Relaxed structures from a DFT study of an ordered monolayer of the carboxylic acid C11H5F17O2 (R-COOH → RCOO* + ½ H2, R = 1H,1H,2H,2H-perfluorodecyl) on bare RuAl(110)

They can include metastable forms, forms that only their symmetry keeps from distorting, and reference structures, such as a clean host or a free molecule. Many lattices were held, and may come from another functional. Learned potentials proposed many of the starting structures, and made any amorphous part.

A slab (20 Al, 22 C, 34 F, 8 H, 4 O and 20 Ru atoms), relaxed in rev-vdW-DF2 with the first 20 atoms held:
108
Lattice="-8.9303 8.4196 0 -2.9768 -4.2098 0 0 0 42" pbc="T T F"
Ru -2.977 -2.105 1
Al -4.465 0 1
Al -1.488 0 1
Ru -8.93 2.105 1
Ru -5.954 2.105 1
Ru -2.977 2.105 1
Al -10.419 4.21 1
Al -7.442 4.21 1
Al -4.465 4.21 1
Ru -8.93 6.315 1
Al -4.465 -2.105 3.105
Al -1.488 -2.105 3.105
Ru -5.954 0 3.105
Ru -2.977 0 3.105
Ru 0 0 3.105
Al -7.442 2.105 3.105
Al -4.465 2.105 3.105
Ru -8.93 4.21 3.105
Ru -5.954 4.21 3.105
Al -7.442 6.315 3.105
Ru -2.984 -2.119 5.21
Al -4.449 -0.005 5.19
Al -1.51 -0.012 5.242
Ru -8.919 2.12 5.212
Ru -5.947 2.105 5.212
Ru -2.987 2.101 5.208
Al -10.421 4.208 5.225
Al -7.415 4.22 5.244
Al -4.485 4.211 5.193
Ru -8.93 6.312 5.222
Al -4.473 -2.064 7.27
Ru -5.954 0.003 7.25
Al -7.432 2.073 7.291
Al -4.468 2.112 7.338
Al -10.437 6.254 7.294
Al -7.424 6.388 7.289
Ru -2.967 -0.003 7.431
Ru -0.073 -0.013 7.382
Ru -8.858 4.228 7.374
Ru -5.968 4.217 7.446
O -2.606 0.128 9.506
O -0.331 0.133 9.481
O -8.613 4.208 9.472
O -6.34 4.221 9.526
C -1.463 0.281 10.058
C -7.49 4.198 10.082
H -2.984 2.242 11.253
C -1.436 0.717 11.505
H -3.542 -2.83 11.633
C -7.519 4.13 11.593
H -9.691 4.167 11.826
H -8.924 5.768 11.848
H -3.576 0.708 11.931
C -2.733 1.414 11.936
H -7.42 3.065 11.879
H -6.626 4.641 11.983
H -1.25 -0.167 12.136
C -8.806 4.723 12.175
F -4.077 3.814 13.219
F -4.543 -1.267 13.33
C -2.57 1.981 13.33
F -4.925 1.819 13.676
C -8.767 4.697 13.69
F -1.33 -1.874 13.752
C -3.859 2.649 13.913
F -8.655 3.399 14.143
F -11.1 4.513 14.057
F -7.656 5.385 14.141
F -2.171 0.991 14.201
C -10.037 5.326 14.351
F -7.86 0.848 15.43
C -3.795 2.934 15.457
F -5.58 -0.665 15.732
F -6.138 3.243 15.711
F -2.729 -1.181 15.942
C -9.954 5.559 15.898
C -4.947 3.833 16.028
F -3.837 1.726 16.089
F -8.96 6.465 16.124
F -3.313 -3.277 16.403
F -9.625 4.374 16.493
C -2.344 -2.332 16.568
F -6.32 5.955 17.524
C -4.876 4.05 17.589
F -6.737 0.584 17.855
F -7.219 3.984 18.02
C -2.209 -2.03 18.104
F -4.762 2.841 18.21
C -6.125 4.782 18.196
F -4.607 -1.976 18.318
F -1.152 -1.193 18.308
F -3.512 -0.048 18.345
C -3.471 -1.352 18.746
F -10.908 5.211 18.753
C -6.008 5.107 19.726
F -7.601 6.906 19.75
F -7.959 1.774 19.926
C -3.455 -1.403 20.316
F -8.345 4.91 20.292
F -5.751 3.956 20.415
C -7.288 5.746 20.363
F -5.663 -0.485 20.499
F -3.833 -2.649 20.718
F -2.193 -1.155 20.777
F -3.976 0.893 20.815
C -4.411 -0.371 20.998
F -7.029 6.002 21.666
F -4.449 -0.625 22.326

A slab (20 Al, 22 C, 34 F, 8 H, 4 O and 20 Ru atoms), relaxed in rev-vdW-DF2 with the first 20 atoms held:
108
Lattice="2.9768 8.4196 0 -5.9535 4.2098 0 0 0 42" pbc="T T F"
Ru -2.977 2.105 1
Ru 0 2.105 1
Al -4.465 4.21 1
Al -1.488 4.21 1
Al 1.488 4.21 1
Ru -2.977 6.315 1
Ru 0 6.315 1
Al -1.488 8.42 1
Al 1.488 8.42 1
Ru -2.977 10.524 1
Ru 0 0 3.105
Al -1.488 2.105 3.105
Ru -2.977 4.21 3.105
Ru 0 4.21 3.105
Al -4.465 6.315 3.105
Al -1.488 6.315 3.105
Al 1.488 6.315 3.105
Ru -2.977 8.42 3.105
Ru 0 8.42 3.105
Al -1.488 10.524 3.105
Ru -0.002 2.106 5.184
Al -4.475 4.208 5.203
Al -1.485 4.214 5.175
Ru -2.96 6.309 5.215
Al -4.444 8.425 5.199
Al -1.519 8.427 5.204
Al 1.513 8.42 5.217
Ru -2.997 10.526 5.23
Ru -0.004 10.517 5.2
Ru 0.011 6.325 5.286
Ru 0.002 4.146 7.238
Al -4.455 6.275 7.246
Ru -0.028 8.493 7.24
Al -1.47 2.079 7.311
Ru -2.945 4.145 7.263
Al -1.53 10.54 7.312
Ru -5.939 4.245 7.398
Al -1.496 6.311 7.397
Ru -2.998 8.438 7.385
Al 1.473 6.336 7.493
O -1.755 6.126 9.258
O 1.276 6.622 9.377
O -3.068 7.945 9.5
O 2.882 8.206 9.513
C -2.514 6.899 9.956
C 2.04 7.417 10.043
F -1.534 3.637 10.279
H -3.655 4.545 11.072
C -2.761 6.519 11.397
C -1.605 4.204 11.541
C 1.957 7.383 11.549
C -2.884 5.018 11.705
F -0.469 4.976 11.697
H -3.688 7.011 11.719
H -2.302 10.216 11.674
H -3.896 9.43 11.788
H 0.898 7.396 11.852
H 2.455 8.277 11.944
H -1.941 6.95 11.997
F -0.341 2.278 12.054
C -3.32 10.319 12.084
F -2.548 2.165 12.285
C -1.45 2.967 12.483
H -3.228 4.925 12.748
F -1.459 8.783 13.61
C -3.209 10.382 13.594
F -3.549 8.071 13.911
C -1.302 3.217 14.034
F -2.368 11.418 13.966
F 1.514 6.424 14.165
C -2.658 9.067 14.222
F -0.503 4.3 14.255
F 0.594 1.81 14.365
F 1.542 9.305 14.423
F -2.543 3.491 14.54
C -0.696 1.975 14.788
F -0.706 7.396 15.752
C -2.436 9.05 15.771
F -2.802 6.699 15.99
F -1.533 10.023 16.087
C -1.91 7.676 16.334
C -0.657 2.058 16.357
F -3.627 9.334 16.376
F -4.793 4.702 16.524
F 0.122 3.127 16.702
F 2.065 8.135 16.737
F -1.918 2.259 16.83
C -0.078 0.756 17.036
C -1.72 7.647 17.894
F -1.914 5.257 17.983
F 0.125 6.135 17.985
F -0.856 8.643 18.244
C -1.149 6.289 18.448
F -2.928 7.883 18.483
C 0.058 0.826 18.593
F -4.092 3.446 18.806
F -5.051 6.055 18.925
F -3.161 11.097 19.038
F -1.168 1.061 19.142
C -2.352 12.155 19.263
C -1.12 6.199 20.013
F -1.123 3.801 20.167
F 0.836 4.8 20.231
F -2.399 6.234 20.489
F -0.428 7.265 20.513
F -5.259 3.948 20.597
C -0.461 4.902 20.589
F -0.532 4.957 21.939

A slab (20 Al, 22 C, 34 F, 8 H, 4 O and 20 Ru atoms), relaxed in rev-vdW-DF2 with the first 20 atoms held:
108
Lattice="2.9768 8.4196 0 -5.9535 4.2098 0 0 0 42" pbc="T T F"
Ru -2.977 2.105 1
Ru 0 2.105 1
Al -4.465 4.21 1
Al -1.488 4.21 1
Al 1.488 4.21 1
Ru -2.977 6.315 1
Ru 0 6.315 1
Al -1.488 8.42 1
Al 1.488 8.42 1
Ru -2.977 10.524 1
Ru 0 0 3.105
Al -1.488 2.105 3.105
Ru -2.977 4.21 3.105
Ru 0 4.21 3.105
Al -4.465 6.315 3.105
Al -1.488 6.315 3.105
Al 1.488 6.315 3.105
Ru -2.977 8.42 3.105
Ru 0 8.42 3.105
Al -1.488 10.524 3.105
Ru -0.01 2.102 5.172
Al -4.471 4.202 5.221
Al -1.49 4.208 5.19
Ru -2.956 6.308 5.21
Al -4.439 8.423 5.204
Al -1.514 8.431 5.199
Al 1.509 8.42 5.219
Ru -2.997 10.526 5.236
Ru -0.005 10.519 5.206
Ru 0.017 6.323 5.269
Ru 0.016 4.139 7.238
Al -4.479 6.273 7.199
Ru -0.034 8.492 7.249
Al -1.481 2.094 7.312
Ru -2.932 4.165 7.306
Al -1.468 6.324 7.347
Al -1.516 10.568 7.307
Ru -0.013 0.043 7.406
Ru -2.969 8.433 7.387
Al 1.472 6.327 7.473
O -2.044 5.785 9.084
O 1.261 6.564 9.356
O -3.118 7.731 9.463
O 2.819 8.192 9.521
C -2.842 6.54 9.789
C 2.006 7.365 10.042
H -2.873 3.892 10.466
H -4.639 5.82 10.537
C -3.603 5.903 10.919
C -3.149 4.506 11.341
C 1.947 7.264 11.543
H -2.314 10.078 11.523
H -3.905 9.3 11.68
F -0.875 5.137 11.78
H -3.653 6.597 11.77
H -3.984 4.002 11.851
H 0.894 7.248 11.867
H 2.441 8.144 11.979
C -3.309 10.173 11.988
F -0.52 2.653 12.085
C -1.998 4.537 12.321
F -2.61 2.233 12.657
C -1.569 3.107 12.845
F -1.417 8.517 13.326
F -2.355 5.311 13.408
C -3.127 10.163 13.492
F -3.495 7.854 13.75
F -2.268 11.183 13.871
C -2.557 8.813 14.033
F 1.625 6.186 14.12
F -5.327 5.727 14.262
C -1.175 3.08 14.359
F 1.546 9.135 14.516
F -0.252 4.065 14.566
C -0.578 1.722 14.875
F -2.301 3.347 15.08
F -0.658 6.968 15.42
C -2.226 8.766 15.565
F -1.235 9.674 15.808
F -2.78 6.478 15.88
C -1.77 7.364 16.107
F -3.347 9.13 16.253
C -0.368 1.678 16.436
F -4.498 4.338 16.385
F 2.379 7.737 16.639
F 0.453 2.715 16.776
F -1.575 1.849 17.045
C -5.708 4.547 16.977
C -1.439 7.334 17.644
F -1.634 4.939 17.656
F 0.403 5.818 17.656
F -0.514 8.297 17.923
C -0.864 5.956 18.143
F -2.583 7.605 18.336
C -5.501 4.511 18.53
F -3.637 2.984 18.566
F -2.671 10.545 18.801
F -4.675 5.535 18.894
C -1.889 11.611 19.081
F 2.225 8.872 19.152
C -0.81 5.818 19.703
F -0.701 3.422 19.753
F 1.21 4.506 19.87
C -0.09 4.531 20.227
F -2.08 5.784 20.198
F -0.156 6.898 20.224
F -1.78 11.725 20.425
F -0.165 4.522 21.578

A slab (12 Al, 11 C, 17 F, 4 H, 2 O and 12 Ru atoms), relaxed in rev-vdW-DF2 with the first 12 atoms held:
58
Lattice="-5.9535 4.2098 0 -2.9768 -4.2098 0 0 0 42" pbc="T T F"
Ru -2.977 -2.105 1
Al -7.442 0 1
Al -4.465 0 1
Al -1.488 0 1
Ru -5.954 2.105 1
Ru -2.977 2.105 1
Al -4.465 -2.105 3.105
Al -1.488 -2.105 3.105
Ru -5.954 0 3.105
Ru -2.977 0 3.105
Ru 0 0 3.105
Al -4.465 2.105 3.105
Ru -2.978 -2.106 5.213
Al -4.484 -0.005 5.196
Al -1.468 0.002 5.196
Ru -5.953 2.103 5.207
Ru -2.976 2.104 5.214
Al -7.443 -0.002 5.268
Al -4.463 -2.105 7.332
Al -1.477 -2.078 7.283
Ru -2.974 0 7.259
Al -4.476 2.074 7.287
Ru -8.911 0.004 7.442
Ru -5.971 -0.01 7.436
O -8.575 -0.027 9.525
O -6.3 0.027 9.516
C -7.436 0.018 10.098
F -4.018 1.587 11.163
C -7.438 0.128 11.607
H -5.374 -0.531 11.729
H -7.315 1.2 11.845
H -8.426 -0.17 11.978
F -4.365 -2.772 12.177
C -6.311 -0.648 12.294
C -3.655 2.092 12.4
F -2.865 -0.145 12.66
C -2.513 1.156 12.908
F -4.743 1.876 13.242
H -6.148 -0.259 13.307
F -0.625 -0.538 14.208
F -2.812 -2.664 14.306
C -2.182 1.256 14.444
C -3.744 -3.527 14.81
F -5.183 -1.642 14.84
F -3.146 0.581 15.133
F -7.037 0.576 15.929
C -3.46 -3.715 16.34
F -4.996 2.807 16.29
C -7.984 -0.087 16.657
F -1.403 -0.369 16.857
F -3.595 -2.502 16.951
F -5.222 -0.272 17.796
C -7.576 0.017 18.165
F -3.398 2.145 18.352
C -6.254 -0.732 18.538
F -7.391 1.33 18.486
F -5.599 3.715 18.94
F -5.988 -0.503 19.843

A slab (12 Al, 11 C, 17 F, 4 H, 2 O and 12 Ru atoms), relaxed in rev-vdW-DF2 with the first 12 atoms held:
58
Lattice="-5.9535 4.2098 0 -2.9768 -4.2098 0 0 0 42" pbc="T T F"
Ru -2.977 -2.105 1
Al -7.442 0 1
Al -4.465 0 1
Al -1.488 0 1
Ru -5.954 2.105 1
Ru -2.977 2.105 1
Al -4.465 -2.105 3.105
Al -1.488 -2.105 3.105
Ru -5.954 0 3.105
Ru -2.977 0 3.105
Ru 0 0 3.105
Al -4.465 2.105 3.105
Ru -5.963 -2.094 5.236
Ru -2.98 -2.106 5.202
Al -7.453 0 5.212
Al -4.455 -0.002 5.178
Al -1.479 0.002 5.197
Ru -5.939 2.087 5.234
Ru -2.971 -4.168 7.32
Al -4.451 -2.123 7.341
Al -1.507 -2.084 7.298
Ru -5.948 -0.011 7.315
Ru -2.986 0.009 7.274
Al -4.504 2.086 7.439
O -5.069 2.841 9.187
O -6.154 -0.157 9.439
C -7.186 -0.711 9.911
F -3.402 1.098 11.12
C -7.435 -0.589 11.394
H -7.624 0.478 11.591
H -5.293 -0.644 11.736
H -5.362 3.059 11.671
F -3.813 -2.627 11.974
C -6.21 -1.013 12.219
C -3.164 1.696 12.348
F -1.871 -0.273 12.628
C -1.804 1.082 12.809
H -6.252 -0.586 13.231
F -4.151 1.228 13.206
F -2.011 -2.72 13.886
C -4.353 -2.868 14.297
F -5.835 3.69 14.329
F -4.373 -1.517 14.527
C -2.916 -3.401 14.652
F -2.284 0.743 15.118
F -6.101 0.879 15.592
C -2.479 -3.247 16.154
F -7.078 -1.005 16.249
F -2.451 -1.916 16.455
C -7.014 0.344 16.458
F -3.394 -3.866 16.951
F -4.149 0.366 17.395
C -6.489 0.581 17.914
F -5.183 -1.436 18.118
F -6.337 1.921 18.125
C -5.109 -0.091 18.227
F -7.396 0.089 18.806
F -4.765 0.221 19.497

A slab (12 Al, 11 C, 17 F, 4 H, 2 O and 12 Ru atoms), relaxed in rev-vdW-DF2 with the first 12 atoms held:
58
Lattice="-5.9535 4.2098 0 -2.9768 -4.2098 0 0 0 42" pbc="T T F"
Ru -2.977 -2.105 1
Al -7.442 0 1
Al -4.465 0 1
Al -1.488 0 1
Ru -5.954 2.105 1
Ru -2.977 2.105 1
Al -4.465 -2.105 3.105
Al -1.488 -2.105 3.105
Ru -5.954 0 3.105
Ru -2.977 0 3.105
Ru 0 0 3.105
Al -4.465 2.105 3.105
Ru -2.97 -2.1 5.193
Al -7.434 0.008 5.195
Al -4.478 -0.003 5.198
Al -1.486 0.003 5.179
Ru -5.933 2.102 5.248
Ru -3.004 2.103 5.235
Ru -2.993 -4.194 7.262
Al -4.457 -2.112 7.279
Ru -5.961 0.003 7.337
Ru -2.962 -0.017 7.265
Al -7.442 2.098 7.336
Al -4.479 2.096 7.56
O -5.862 -0.279 9.456
O -4.292 2.164 9.458
C -6.451 -1.237 10.034
F -3.205 -0.579 10.387
F -3.731 -2.651 10.966
C -6.157 -1.505 11.494
C -3.597 -1.365 11.454
F -1.231 -1.515 11.62
H -3.13 1.616 11.618
H -4.919 0.244 11.867
H -7.027 -1.166 12.078
C -4.899 -0.839 12.054
C -2.34 -1.351 12.397
F -2.284 -0.109 12.994
F -8.26 0.551 12.958
H -4.876 -0.993 13.142
C -2.276 -2.424 13.537
F -5.841 1.861 13.641
F -3.373 -2.294 14.348
C -6.945 1.881 14.446
F -6.829 -0.481 14.855
F -1.026 -1.143 15.12
F -4.39 0.67 15.416
C -6.783 0.724 15.503
C -5.427 0.774 16.302
F -7.821 0.795 16.383
F -5.275 -1.574 16.728
F -5.346 1.976 16.944
F -2.834 -0.409 17.349
C -5.246 -0.365 17.363
C -3.902 -0.308 18.169
F -6.263 -0.309 18.268
F -3.807 0.838 18.876
F -3.886 -1.351 19.028

A slab (28 Al, 22 C, 34 F, 8 H, 4 O and 28 Ru atoms), relaxed in rev-vdW-DF2 with the first 28 atoms held:
124
Lattice="-8.9303 4.2098 0 -2.9768 -8.4196 0 0 0 42" pbc="T T F"
Ru -5.954 -6.315 1
Ru -2.977 -6.315 1
Al -10.419 -4.21 1
Al -7.442 -4.21 1
Al -4.465 -4.21 1
Al -1.488 -4.21 1
Ru -8.93 -2.105 1
Ru -5.954 -2.105 1
Ru -2.977 -2.105 1
Al -7.442 0 1
Al -4.465 0 1
Al -1.488 0 1
Ru -8.93 2.105 1
Ru -5.954 2.105 1
Al -4.465 -6.315 3.105
Ru -8.93 -4.21 3.105
Ru -5.954 -4.21 3.105
Ru -2.977 -4.21 3.105
Al -10.419 -2.105 3.105
Al -7.442 -2.105 3.105
Al -4.465 -2.105 3.105
Al -1.488 -2.105 3.105
Ru -8.93 0 3.105
Ru -5.954 0 3.105
Ru -2.977 0 3.105
Ru 0 0 3.105
Al -7.442 2.105 3.105
Al -4.465 2.105 3.105
Ru -5.948 -6.307 5.194
Ru -2.975 -6.319 5.202
Al -10.422 -4.212 5.19
Al -7.439 -4.215 5.219
Al -4.471 -4.211 5.198
Ru -8.918 -2.113 5.233
Ru -5.968 -2.099 5.233
Ru -2.973 -2.116 5.186
Al -10.405 -0.012 5.204
Al -7.464 -0.001 5.224
Al -4.448 -0.001 5.184
Al -1.498 -0.003 5.194
Ru -8.919 2.104 5.241
Ru -5.975 2.107 5.237
Ru -5.907 0.026 7.25
Ru -3 -8.383 7.28
Al -7.415 -6.31 7.293
Al -4.475 -6.306 7.315
Ru -8.934 -4.203 7.322
Ru -5.932 -4.248 7.313
Ru -2.978 -4.215 7.282
Al -10.422 -2.106 7.325
Al -4.422 -2.097 7.296
Al -1.515 -2.105 7.297
Ru -2.965 0.004 7.311
Al -7.407 -2.076 7.435
Ru -8.946 -0.038 7.394
Al -7.466 2.115 7.505
O -6.73 -2.875 9.103
O -7.722 2.158 9.383
O -8.531 -4.204 9.45
O -8.891 0.229 9.512
C -7.408 -3.753 9.809
C -8.29 1.209 10.045
F -6.003 -0.09 10.128
H -5.36 -5.653 10.292
H -4.739 -3.987 10.348
C -5.349 -4.726 10.892
C -6.782 -4.208 11.103
F -2.544 -5.063 11.167
F -4.227 -1.552 11.282
F -3.747 0.611 11.397
H -7.415 -4.988 11.542
C -6.033 -0.063 11.52
F -3.527 -7.009 11.577
C -8.165 1.275 11.551
H -6.132 2.068 11.55
H -6.761 -3.35 11.793
F -6.793 -1.15 11.912
C -4.549 -0.38 11.906
H -8.58 2.238 11.892
H -8.743 0.461 12.007
C -6.684 1.221 11.988
C -3.306 -5.75 12.074
C -4.682 -5.024 12.214
F -9.639 -2.775 12.271
F -4.451 -3.862 12.929
F -5.505 -5.805 13
F -2.39 -1.977 12.997
H -6.617 1.286 13.084
C -2.487 -5.859 13.413
C -10.342 -2.789 13.442
C -4.253 -0.502 13.437
F -1.827 -4.674 13.611
F -10.974 -3.996 13.559
F -1.948 0.077 13.675
C -2.798 -0.977 13.826
F -8.287 -4.674 13.956
F -5.154 -1.366 13.991
F -4.453 0.734 13.991
F -8.356 -1.745 14.271
F -3.344 -6.064 14.452
C -9.329 -2.632 14.642
F -9.366 2.038 14.825
C -8.642 -3.971 15.075
F -6.305 -3.516 15.126
C -2.69 -1.49 15.308
F -3.296 -2.707 15.398
F -9.989 -2.142 15.728
F -9.545 -4.711 15.781
C -1.204 -1.62 15.816
C -7.357 -3.756 15.954
F -6.97 -6.112 16.136
F -3.343 -0.609 16.123
F -0.732 -0.371 16.094
F -7.533 -2.676 16.773
F -10.261 0.406 16.778
C -6.982 -4.971 16.861
F -7.63 1.291 16.862
C -1.053 -2.508 17.096
F -5.75 -4.768 17.375
C -8.563 1.707 17.751
F -7.859 -5.103 17.879
F -1.946 -2.074 18.035
F -8.227 2.933 18.203
F -8.573 0.85 18.796

A slab (28 Al, 22 C, 34 F, 8 H, 4 O and 28 Ru atoms), relaxed in rev-vdW-DF2 with the first 28 atoms held:
124
Lattice="-8.9303 4.2098 0 -2.9768 -8.4196 0 0 0 42" pbc="T T F"
Ru -5.954 -6.315 1
Ru -2.977 -6.315 1
Al -10.419 -4.21 1
Al -7.442 -4.21 1
Al -4.465 -4.21 1
Al -1.488 -4.21 1
Ru -8.93 -2.105 1
Ru -5.954 -2.105 1
Ru -2.977 -2.105 1
Al -7.442 0 1
Al -4.465 0 1
Al -1.488 0 1
Ru -8.93 2.105 1
Ru -5.954 2.105 1
Al -4.465 -6.315 3.105
Ru -8.93 -4.21 3.105
Ru -5.954 -4.21 3.105
Ru -2.977 -4.21 3.105
Al -10.419 -2.105 3.105
Al -7.442 -2.105 3.105
Al -4.465 -2.105 3.105
Al -1.488 -2.105 3.105
Ru -8.93 0 3.105
Ru -5.954 0 3.105
Ru -2.977 0 3.105
Ru 0 0 3.105
Al -7.442 2.105 3.105
Al -4.465 2.105 3.105
Ru -5.951 -6.309 5.2
Ru -2.971 -6.327 5.21
Al -10.428 -4.211 5.233
Al -7.447 -4.212 5.231
Al -4.466 -4.207 5.191
Ru -8.92 -2.118 5.219
Ru -5.966 -2.107 5.236
Ru -2.951 -2.104 5.236
Al -10.417 -0.011 5.182
Al -7.444 0.01 5.176
Al -4.462 -0.005 5.184
Al -1.484 0.01 5.222
Ru -8.962 2.116 5.23
Ru -5.952 2.119 5.19
Al -7.435 -6.315 7.311
Al -4.476 -6.322 7.326
Ru -5.922 -4.25 7.309
Ru -2.967 -4.247 7.269
Al -10.403 -2.127 7.321
Al -4.442 -2.099 7.305
Ru -8.929 -0.016 7.259
Ru -5.961 0.04 7.265
Ru -3.013 0.023 7.289
Al -7.45 2.127 7.263
Ru -3.006 -8.39 7.404
Ru -8.916 -4.252 7.368
Al -7.434 -2.086 7.394
Al -1.514 -2.108 7.525
O -6.835 -2.723 9.099
O -1.38 -2.116 9.426
O -8.585 -4.093 9.522
O -8.907 3.86 9.504
C -7.532 -3.506 9.888
C -0.603 -1.306 10.058
F -7.507 0.962 10.138
H -5.058 -4.212 10.228
H -5.872 -5.596 10.998
F -5.567 -0.367 11.045
C -5.636 -4.528 11.114
F -2.773 -5.192 11.346
C -6.936 -3.7 11.253
C -7.405 1.078 11.519
F -5.11 1.749 11.542
C -9.343 2.699 11.545
H -7.22 3.202 11.46
H -6.701 -2.706 11.665
C -5.923 0.68 11.846
H -7.65 -4.205 11.915
H -1.06 -2.331 11.885
C -7.874 2.454 11.939
H -0.737 -0.588 12.048
F -8.211 0.084 12.048
F -4.141 -6.629 12.349
C -4.749 -4.327 12.322
F -4.162 -3.076 12.274
C -3.589 -5.369 12.427
F -3.425 -0.364 12.695
F -9.848 -2.328 12.754
H -7.766 2.543 13.03
C -5.656 0.255 13.328
F -5.496 -4.377 13.483
F -6.22 -0.971 13.522
C -2.73 -5.312 13.739
C -4.132 0.188 13.725
F -2.062 -4.117 13.773
C -10.602 -2.252 13.888
F -3.69 1.464 13.921
F -11.271 -3.439 14.047
F -6.268 1.153 14.165
F -8.416 -3.993 14.363
F -1.569 -1.056 14.566
F -3.567 -5.388 14.812
F -4.168 -1.955 14.767
F -8.72 -1.112 14.825
C -3.869 -0.654 15.028
C -9.638 -2.076 15.122
C -8.877 -3.396 15.505
C -2.396 -0.617 15.567
F -6.62 -2.676 15.747
F -2.06 0.665 15.886
F -4.705 -0.184 16.004
F -9.755 -4.247 16.111
F -10.362 -1.677 16.207
F -6.981 -5.46 16.306
F -8.787 2.128 16.396
C -7.663 -3.167 16.468
F -2.504 -2.803 16.572
C -2.151 -1.511 16.834
C -7.167 -4.459 17.197
C -0.67 -1.548 17.337
F -8.007 -2.258 17.428
F -0.23 -0.311 17.653
F -5.989 -4.19 17.803
F -2.919 -1.039 17.858
F -8.051 -4.861 18.134
F -9.545 1.887 18.442

A slab (28 Al, 22 C, 34 F, 8 H, 4 O and 28 Ru atoms), relaxed in rev-vdW-DF2 with the first 28 atoms held:
124
Lattice="-8.9303 4.2098 0 -2.9768 -8.4196 0 0 0 42" pbc="T T F"
Ru -5.954 -6.315 1
Ru -2.977 -6.315 1
Al -10.419 -4.21 1
Al -7.442 -4.21 1
Al -4.465 -4.21 1
Al -1.488 -4.21 1
Ru -8.93 -2.105 1
Ru -5.954 -2.105 1
Ru -2.977 -2.105 1
Al -7.442 0 1
Al -4.465 0 1
Al -1.488 0 1
Ru -8.93 2.105 1
Ru -5.954 2.105 1
Al -4.465 -6.315 3.105
Ru -8.93 -4.21 3.105
Ru -5.954 -4.21 3.105
Ru -2.977 -4.21 3.105
Al -10.419 -2.105 3.105
Al -7.442 -2.105 3.105
Al -4.465 -2.105 3.105
Al -1.488 -2.105 3.105
Ru -8.93 0 3.105
Ru -5.954 0 3.105
Ru -2.977 0 3.105
Ru 0 0 3.105
Al -7.442 2.105 3.105
Al -4.465 2.105 3.105
Ru -5.952 -6.312 5.196
Ru -2.975 -6.329 5.205
Al -10.425 -4.211 5.233
Al -7.454 -4.211 5.22
Al -4.456 -4.204 5.177
Al -1.494 -4.221 5.176
Ru -8.915 -2.115 5.229
Ru -5.971 -2.108 5.241
Ru -2.953 -2.101 5.244
Al -7.44 0.009 5.172
Al -4.467 -0.005 5.184
Al -1.48 0.005 5.223
Ru -8.961 2.112 5.233
Ru -5.953 2.119 5.196
Ru -8.936 0.007 7.24
Al -7.431 -6.305 7.322
Al -4.463 -6.34 7.33
Ru -5.893 -4.249 7.265
Ru -2.975 -4.241 7.271
Al -10.413 -2.123 7.309
Al -4.461 -2.095 7.324
Ru -5.964 0.042 7.264
Ru -3.019 0.028 7.282
Al -7.444 2.128 7.276
Ru -2.998 -8.4 7.401
Ru -8.906 -4.243 7.381
Al -7.434 -2.097 7.453
Al -1.525 -2.1 7.541
O -7.251 -2.314 9.313
O -1.464 -2.038 9.442
O -8.647 -4.081 9.515
O -8.944 3.9 9.507
C -7.787 -3.279 9.987
C -0.678 -1.233 10.071
F -7.587 1.071 10.19
H -5.323 -3.937 10.29
H -6.117 -5.374 10.984
C -5.894 -4.311 11.16
F -5.683 -0.28 11.153
F -3.022 -4.976 11.361
C -7.205 -3.507 11.355
H -7.33 3.307 11.517
C -0.522 -1.406 11.566
C -7.513 1.185 11.573
F -5.216 1.844 11.607
H -6.986 -2.532 11.813
H -1.18 -2.216 11.909
C -6.038 0.786 11.926
H -7.902 -4.065 11.99
H -0.852 -0.47 12.044
C -7.991 2.56 11.987
F -8.331 0.191 12.085
F -4.364 -6.46 12.332
C -3.832 -5.195 12.441
C -5.005 -4.165 12.375
F -4.43 -2.907 12.389
F -10.116 -2.204 12.744
F -3.563 -0.291 12.794
H -7.901 2.65 13.079
C -5.78 0.394 13.419
F -5.755 -4.279 13.529
F -6.38 -0.807 13.648
C -2.963 -5.153 13.747
F -2.28 -3.966 13.781
C -4.257 0.29 13.815
C -10.848 -2.104 13.89
F -3.779 1.555 13.999
F -11.53 -3.279 14.075
F -6.362 1.333 14.233
F -8.732 -3.909 14.409
F -1.717 -0.949 14.657
F -3.792 -5.223 14.828
F -8.909 -1.005 14.754
F -4.354 -1.837 14.895
C -9.86 -1.917 15.105
C -4.018 -0.541 15.131
C -9.15 -3.25 15.534
F -6.866 -2.604 15.727
C -2.543 -0.531 15.667
F -2.199 0.74 16.02
F -4.84 -0.031 16.098
F -10.056 -4.034 16.186
F -10.548 -1.441 16.182
F -7.333 -5.366 16.356
C -7.915 -3.041 16.472
F -8.918 2.249 16.52
F -2.613 -2.755 16.58
C -2.307 -1.467 16.906
C -7.456 -4.335 17.224
F -8.214 -2.099 17.416
C -0.842 -1.485 17.455
F -6.255 -4.102 17.796
F -0.443 -0.253 17.834
F -3.121 -1.059 17.923
F -8.335 -4.676 18.189
F -9.732 1.907 18.53
